Simulation summary

- Si: silicon with 1 Pd and 2 H added, and 1 Si removed, in charge state −1, structure 6095af: PBEsol energy from the start -1.43 eV
- Al electrode separated from the Si(110) substrate by 3 AlP planes: PBEsol line-up and work functions (HSE06 valence edge cancels) pinning slope S 0.12
- Na2TiCl6 in P-31m, (10-12) surface: r2SCAN+rVV10 surface energy 0.2 J/m2
- YScAl2O6 in Pmn21: r2SCAN formation energy -3.6 eV/atom